| Compound | Method | Shortest interfacial contact distance [Å] | Dipole-induced potential shift at the interface [eV] |
|---|---|---|---|
| MoSi2(001) (I4/mmm) grown on CaPtO3(011) (Cmcm) | r2SCAN+rVV10 | 1.61 | -1.52 |
| Al(100) (Fm-3m) grown on Ga2O3(100) (C2/m) | r2SCAN+rVV10 | 1.87 | 0.42 |
| P6/mmm ScB2(10-11) on R-3c Fe2O3(0001) | r2SCAN+rVV10 | 1.45 | 0.34 |
| ZrW2(100) (Fd-3m) grown on CdO(100) (Fm-3m) | r2SCAN+rVV10 | 1.95 | 0.05 |